r²SCAN+D3(BJ) predicts that GeBiSe (C2/m) has a formation energy of -0.08 eV/atom.
PBEsol+D3(BJ) predicts that Sr6CTeCl6 (P4/mmm) (remark: doubtful: it includes the strain energy of another functional's geometry) has a formation energy of -1.81 eV/atom.
MACE-MPA-0 (machine-learned potential) predicts that ZnAl2GeO6 (P4/mmm) has a formation energy of -1.07 eV/atom.
mBEEF gives NbW2S3Te3 (Cm) (remark: doubtful: it includes the strain energy of another functional's geometry) a formation energy of -0.51 eV/atom.
DFT-r2SCAN predicts that the Mn-Sn compound Mn₁₃Sn₃ (Pm-3m) (remark: doubtful: the cell isn't fully relaxed) has a formation energy of 0.14 eV/atom.
RPA@r²SCAN predicts that ZnInPSe (R3m) (remark: doubtful: it includes the strain energy of another functional's geometry) has a formation energy of -0.58 eV/atom.
vdW-DF3-opt2 predicts that zirconium tantalum nitride (Zr₄TaN₄) (I4/m) (remark: doubtful: it includes the strain energy of another functional's geometry) has a formation energy of -1.72 eV/atom.
SevenNet-0 (machine-learned potential) predicts that ordered Mg₀.₅Zn₁.₅La (P4/mmm) has a formation energy of -0.25 eV/atom.